W diffusion along the Σ3 (110) twist grain boundary in bcc Mo by r2SCAN meta-GGA (remark: this method missed its lab check) → segregation energy from its most stable site in bulk Mo (negative if bound) 0.01 eV